Simulation summary

rev-vdW-DF2 predicts that CH2CHCH2 adsorbed on Si-terminated PtSi(011) (b < a < c) precovered with 15.8 Si nm⁻² (slab cell with a surface area of 1.58 nm²) (remark: this method missed its lab check on clean surfaces; the surface itself rearranges; the search may have missed a lower arrangement of the layer) has a ΔE_form (ref. CH4(g) and H2(g)) of 1.75 eV and a coverage-induced change in adsorption energy from the clean surface (positive if weaker) of 0.04 eV.
HSE06 hybrid DFT gives a defect pair of a Ca-on-Al substitution and a Ge-on-Al substitution in sapphire (Al2O3) (charge -1, spin 1/2, about C3 symmetry, nucleus: Ca with 6 O at 2.07 to 2.29 Å, part of the defect, 2.88 Å from the atom with the most spin) (remark: this charge is never the stable one) a CQ(⁴³Ca) of -5.14 MHz, an EFG asymmetry parameter η of 0.00, a spin-up minus spin-down electron count in the atom's Voronoi cell of -0.001 electrons and a d contribution to the site's PAW-sphere spin magnetisation of -0.001 electrons.
r²SCAN ΔSCF on r²SCAN+rVV10 geometries predicts that an N atom (in C6H18N3Ta; bonded to 2 C and Ta; N-C 1.45 Å, N-Ta 1.99 Å; one of 2 alike) of the adsorbed product of the step O-H* + O-Ta(NMe2)4* → (O)2Ta(NMe2)3* + HNMe2 (earlier: Ta(NMe2)5 binds at O-H and loses NMe2 as HNMe2) on am-InGaZnO4 with a surface OH concentration of 6.9 per nm² (coverage = 0.86/nm2) (remark: its lab check passed, but had no case like this; one small patch, and a learned potential made the glass; the surface is metastable, as it has a lower form; the product may have lower forms) has an EB(N 1s) (adsorbate-free surface E_vac = 0, calibrated to one experimental line) of 403.31 eV.
transition-state theory on RPBE//r²SCAN+rVV10 predicts that the etch step *OH + *OH → *O + H2O(g) (H2O forming from OH and a neighbouring OH; once the site has reacted with 2 HF) on unmodified (-111) face of monoclinic-phase ZrO2 (1.33 nm² slab cell) (remark: not checked against measurements; the initial surface may have a lower form; the products lie above the transition state) has a log10 k for crossing the barrier at 25 °C (k in s⁻¹) of -9.6, a log10 k for crossing the barrier at 250 °C (k in s⁻¹) of 0.3 and a log10 k for crossing the barrier at 600 °C (k in s⁻¹) of 5.5.
r²SCAN+rVV10 predicts that Y/Mo co-doped tetragonal HfO2 (P42/nmc) with 6.25% Y and 3.12% Mo on the cation sites (unstressed, disorder represented by a single Hf29Y2MoO64 quasirandom cell) (remark: this method missed its lab check) has a ΔE relative to the polar Pca2_1 phase of 41.7 meV per formula unit.
r²SCAN+rVV10 on r²SCAN geometries gives an added W atom in a-LaAlO3 (q = +1, midgap Fermi level, mean over the most stable site in each supercell) (remark: not checked against measurements; a learned potential made the glass) an E_sol (ref. bulk W) of 3.70 eV and a solution energy referenced to the isolated W atom of -4.65 eV.
transition-state theory with Eckart tunneling on PBE0-D3(BJ)//ωB97X-D3(BJ) predicts that the protonolysis reaction W(CH3)6(g) + HCOOH(g) → W(HCOO)(CH3)5(g) + CH4(g) (remark: the same calculation in ωB97M-V missed its lab check on rates) has a base-10 logarithm of the limiting high-pressure rate constant k∞ in cm³ molecule⁻¹ s⁻¹ at 100 °C of -18.8, a base-10 logarithm of the limiting high-pressure rate constant k∞ in cm³ molecule⁻¹ s⁻¹ at 200 °C of -18.3, a base-10 logarithm of the limiting high-pressure rate constant k∞ in cm³ molecule⁻¹ s⁻¹ at 300 °C of -17.9 and a base-10 logarithm of the limiting high-pressure rate constant k∞ in cm³ molecule⁻¹ s⁻¹ at 400 °C of -17.6.
ωB97X-D3(BJ) predicts that the reactant complex of the gas-phase ligand exchange Sn(N(CH3)2)4 + AlCl3 → Sn(N(CH3)2)3Cl + Al(N(CH3)2)Cl2 (singlet state) has a ΔS with respect to the free reactants at 298 K and 1 bar of -188.6 J/(mol K) and a sum of Hirshfeld charges on the atoms of the first reactant of 0.28 e.
r2SCAN meta-GGA gives a defect pair of a Ca-on-Y substitution and a H interstitial in bixbyite Y2O3 (charge state 0, at the Y site with 6 O neighbors at 2.28 Å) a Q_Y (Bader, single atom at r = 3.1 Å from the defect centre) of 2.19 e, a Q_Y (Bader, single atom at r = 3.2 Å from the defect centre) of 2.18 e, an average Bader charge of 2 Y atoms 3.4 Å from the defect center of 2.20 e, an average Bader charge of 2 O atoms 3.5 Å from the defect center of -1.46 e, a Q_Y (Bader, single atom at r = 4.1 Å from the defect centre) of 2.19 e and a Q_Y (Bader, single atom at r = 4.2 Å from the defect centre) of 2.21 e.
transition-state theory on HSE06-D3(BJ)//r²SCAN+rVV10 gives the etch step CF3I(g) → CF3 (near the surface, with no covalent bond to it) + I (on 2 Ni) (CF3I breaking its C-I bond) on pristine NiO(100) surface (1.38 nm² slab cell) (remark: not checked against measurements; a structure isn't fully relaxed; no Hubbard U) a log10 of the rate in s⁻¹ at which a free site reacts over the barrier with the gas at 1 Torr, 25 °C of -19.0, a log10 of the rate in s⁻¹ at which a free site reacts over the barrier with the gas at 1 Torr, 250 °C of -9.9, a log10 of the rate in s⁻¹ at which a free site reacts over the barrier with the gas at 1 Torr, 600 °C of -4.9, a log10 of the surface reaction rate constant in s⁻¹ at 25 °C, from the adsorbed state of -16.7, a log10 of the surface reaction rate constant in s⁻¹ at 250 °C, from the adsorbed state of -3.8 and a log10 of the surface reaction rate constant in s⁻¹ at 600 °C, from the adsorbed state of 3.1.
r²SCAN+rVV10 predicts that a short-circuited Mo(110)/wurtzite Al0.67Sc0.33N(0001)/Mo(110) capacitor (8 cation planes thick, ordered alloy with zigzag chains of the rarer cation, bcc Mo strained to fit the film, single domain, with Ga in place of all the outermost cations at its top interface, polarized toward the top interface, planes counted from the interface that the polarization points away from) (remark: not checked against measurements) has a polar cation–anion off-centring along the film normal in cation layer 7 of 0.55 Å and a polar cation–anion off-centring along the film normal in cation layer 8 of 0.63 Å.
HSE06 on r²SCAN geometries gives B on Ga's site at the Ga core of the Lomer edge dislocation in GaAs (space group F-43m) (Burgers vector 1/2⟨110⟩, line along ⟨110⟩, glide plane (001), core structure: 5/7 ring, one defect per 16.0 Å of line) (remark: the same calculation in r2SCAN missed its lab check in Si; the crystal between the cell's cores is strongly sheared) a defect–dislocation binding energy for q = 0, positive for attraction of 1.13 eV.
rev-vdW-DF2 predicts that RhCl(CO)* → RhCl* + CO* on Rh(211) precovered with 15.0 O atoms/nm² (slab cell with a surface area of 1.07 nm²) (remark: this method missed its lab check on clean surfaces' barriers; the surface itself rearranges; the layer rearranges into a higher form than its reference, and a lower one may exist; the search may have missed a lower arrangement of the layer) has an activation energy from the adsorbed reactant of 2.31 eV.
ωB97M-V/SMD//B3LYP-D4 predicts that neutral Si–Ge bond hydrolysis in Si(GeH3)(SiH3)(OH)–GeH3 (SiGe cluster model) in water (model with 3 extra explicit waters, reacting directly in pure water without forming an adduct) (remark: this method missed its lab check; ωB97M-V's barriers for Ge and SiGe are far above those from measured etch rates) has a gas-phase electronic component of the free-energy barrier at 25 °C of 86.8 kJ/mol, an implicit solvation term in ΔG‡ (25 °C) of -43.1 kJ/mol, a ZPE part of the Gibbs barrier (25 °C) of -1.6 kJ/mol, a thermal enthalpy component of the free energy barrier at 25 °C of -2.7 kJ/mol and an entropic contribution (−TΔS‡) to the Gibbs free energy of activation at 25 °C of 50.5 kJ/mol.
r2SCAN meta-GGA predicts that interstitial H near the interface of SiO2 on relaxed Si0.5Ge0.5(001) (8.6 Å into the Si0.5Ge0.5 from interface 1, 2 Si neighbours at charge +1, 1 Si at charge -1) (remark: one site in one model; a metastable level in HSE06; the same calculation in HSE06 missed its lab check) has an energy of the +1/0 transition level relative to the valence-band edge of Si0.5Ge0.5 of 0.39 eV.
r²SCAN+rVV10 gives a lone CO2 molecule on free-standing monolayer h-BN with a 13-atom three-ring hole centred on one B, each of its 9 rim atoms carrying one H a vibrational zero-point correction to the saddle-point energy for permeation, measured from the free gas of 0.013 eV.
r2SCAN meta-GGA predicts that Os interstitial migration in B2 Ti1 (space group P6/mmm) has a Bader charge on Os at the saddle point of -0.70 e, an Os magnetic moment at the saddle point of 0 μB, a relaxation volume at the saddle point of 25.6 Å3, a shortest Os-Ti interatomic distance at the saddle point of 1.99 Å and a shortest Os-B interatomic distance at the saddle point of 2.08 Å.
HSE06 hybrid DFT predicts that Y on Zn's site in MgZnSe2 (space group P-4m2) (an ordered alloy) has a nearest-neighbor Y-Se distance (charge state +1) of 2.68 Å and an off-centre displacement of the Y atom at charge +1 of 0.01 Å.
LAK on r²SCAN geometries predicts that an O atom (bonded to 2 In, 1 Ga and 1 Zn; 2.75 Å from the defect) at an O vacancy holding one H (charge -1; as H on metal; the missing O was bonded to 2 In and 1 Ga; nearest metals Ga at 2.0 Å, In at 2.4 Å, In at 2.4 Å, Zn at 3.1 Å and Ga at 3.1 Å) in amorphous multicomponent oxide with In, Ga and Zn cations in a mole ratio of 2:1:3 (remark: such values missed their lab check; a learned potential made the glass; it may ionize in a larger cell; metals trap two of the electrons, and in HSE06 such forms are almost never as stable as charge +1; includes a lasting rearrangement of the glass) has a C_Q(¹⁷O) of -3.10 MHz.
DD-RSH-CAM gives a Gd-on-Ti substitution in O6 Pb2 Ti1 Zr1 (space group R3m) (remark: this charge state isn't settled) a nearest-neighbor Gd-O distance (charge state +1) of 2.14 Å, an off-centre displacement of the Gd atom at charge +1 of 0.17 Å, a nearest-neighbor Gd-O distance (charge state 0) of 2.18 Å, an off-centre displacement of the Gd atom at charge 0 of 0.12 Å, a nearest-neighbor Gd-O distance (charge state -1) of 2.17 Å and an off-centre displacement of the Gd atom at charge -1 of 0.02 Å.
HSE06 ΔSCF on r²SCAN+rVV10 geometries predicts that a Si atom (in Cl5Si2; bonded to 3 Cl and Si) of the adsorbed product of the step O-H* + Si2Cl6 → O-Si(SiCl3)Cl2* + HCl (SiCl3 = trichlorosilyl) on hydroxylated (010) surface of β-Ga2O3 with OH densities of 5.8 nm⁻² (terminal) and 5.8 nm⁻² (bridging) (coverage = 0.73/nm2) (remark: not checked against measurements; the product may have lower forms) has a Si 2p3/2 binding energy shift relative to Si bonded to 3 Cl and Si in gas-phase Si2Cl6 of -1.52 eV.
HSE06 on r²SCAN+rVV10 geometries predicts that polar orthorhombic (Pca21) HfO2 with Gd on 6.25% of the cation sites and compensating vacancies on 1.56% of the O sites (Hf30Gd2O63 SQS (one configuration), (111) film strained biaxially by -2%, collective polarization reversal, anions crossing the cation planes, Pbcm-mediated) (remark: not checked against measurements) has an energy barrier for polarization reversal of 171.8 meV per formula unit.
HSE06 ΔSCF on r²SCAN+rVV10 geometries predicts that an O atom (bonded to H and C; donating an H bond to O) of intact adsorbed HCOOH on fluorinated monoclinic HfO2(001), with 7.6 bridging F per nm² (coverage 0.95 per nm²) (remark: its lab check passed, but had no case like this; one of several forms of this termination; the surface is metastable, as it has a lower form) has an EB(O 1s) (adsorbate-free surface E_vac = 0, calibrated to one experimental line) of 539.35 eV and an O 1s relative binding energy (substrate line set to zero) of 2.87 eV.
HSE06 ΔSCF on r²SCAN+rVV10 geometries gives a Hf atom (in C7H14HfN3; bonded to 3 N and 5 C, and to O of the surface) of the adsorbed product of the step O-Hf(C5H5)(NMe2)2* + N2H4 → O-Hf(C5H5)(NMe2)(NHNH2)* + HNMe2 (earlier: HfCp(NMe2)3 binds at O-H and loses NMe2 as HNMe2) on (101)-oriented α-cristobalite SiO2 with a single-silanol surface concentration of 4.9 × 10¹⁴ cm⁻² (coverage = 0.61/nm2) (remark: not checked against measurements; the product may have lower forms; less sure for a transition metal in a compound) a Hf 4f7/2 core-level shift relative to Hf bonded to 3 N and 5 C in gas-phase HfCp(NMe2)3 of 1.22 eV.